Computed values

PET-OMAD-S (machine-learned potential) predicts that N3 Ti2 Zr1 (space group Immm) (+1% biaxial strain parallel to (001)) has a volume per atom of 10.3 Å³/atom.
r2SCAN gives Mg1 O4 Sn1 Zn2 (space group C2/m) (remark: doubtful) a hole conductivity effective mass (directional harmonic mean) of 1.042 m_0.
PET-OMat-S (machine-learned potential) predicts that B2 Fe5 Sn1 (space group I4/mcm) has a bulk modulus B of 151 GPa.
WC gives ordered Ge0.25Si0.75 (space group P3m1) a theoretical bandgap energy of 0.34 eV.